| Compound | Space group | Theory | Electron effective mass [m_e] |
|---|---|---|---|
| C14H19NO2 | #4 | r²SCAN+rVV10 | 4.40 |
| NaScNp2O8 | Cmmm | r2SCAN | 4.90 |
| Rb2U3ZrO12 | R-3m | r2SCAN | 17.00 |
| NaCuIn2Se4 | I-4 | r²SCAN+rVV10 | 0.12 |
| MnNpI6 | #162 | r²SCAN+U+rVV10 | 8.80 |
| Li4MnTiW2O12 | #1 | r²SCAN+U | 1.10 |
| Rb3BeF5 | #140 | r2SCAN | 0.50 |
| Ba3Sr3PuO8 | R-3m | r2SCAN | 2.70 |
| InPSeS3 | #1 | r²SCAN+rVV10 | 1.10 |
| CsAcMo2O7 | #123 | r²SCAN+U | 2.50 |
| NaSc(HPO4)2 | #9 | r2SCAN | 33.00 |
| thulium triiodide (TmI3) | #12 | r²SCAN+rVV10 | 0.77 |